DFT results

Formula, Space group, Case, lab value, Functional, Remark, Result
(0 1 0)-oriented Ti₂HfMoC₄ surface, C2/m, 7.7-Å-thick slab, -, mBEEF, doubtful: it includes the strain energy of another functional's geometry, surface energy σ 3.15 J/m2
Zr3S, Cmcm, -, -, r²SCAN, -, DOS near E_F (about ±0.4 eV) 0.641 states/eV per atom
AsP₃, -, 2D form, -, HSE06, -, theoretical widest gap in the density of states around E_F 2.609 eV; theoretical ε(lowest unoccupied) − ε(highest occupied) 2.609 eV
(101̄1)-oriented Co₂Al₃ surface, R3̄m, 9.4-Å-thick slab, -, PBEsol, -, net spin moment 0.22 μB per atom
(1 1 0)-oriented Ta₄Ru surface, I4/m, 15.3-Å-thick slab, -, rev-vdW-DF2, doubtful: it includes the strain energy of another functional's geometry, surface energy σ 3.42 J/m2
Pt3Pd2Zn4, P-3m1, "(11-20) surface, 6.4 Å film", -, BLYP, -, electron work function 4.52 eV
K₃Cu₂O₄, Cmcm, "neutral K vacancy (6-fold site), 36 atoms per supercell", -, HSE06, doubtful, theoretical widest gap in the density of states around E_F 1.913 eV
Zr₅S₂Se₈, C2/m, "neutral S vacancy, vs. pure elements, 30 atoms/cell", -, vdW-DF, doubtful: it includes the strain energy of another functional's geometry, energy of formation 3.73 eV
MgY₃O, R3̄m, "Cd substitutional on Mg, 1/7 substitution", -, r²SCAN, -, DOS near E_F (about ±0.4 eV) 0.583 states/eV per atom
(1 0 0)-oriented Cu₅Sn surface, Cmmm, 7.6-Å-thick slab, "bulk Cu5Sn (phase not stated): band gap = 0 eV (metallic, no gap)", HSE03, -, theoretical band gap 0.00 eV
(0 1 0)-oriented CdZnO₂ surface, Pna2₁, 6.9-Å-thick slab, -, LDA, -, E_vac − E_CBM 5.29 eV
(112̄0)-oriented Ir₂InO₆ surface, P3̄1m, 5.1-Å-thick slab, -, SevenNet-l3i5 (machine-learned potential), -, surface energy σ 1.07 J/m2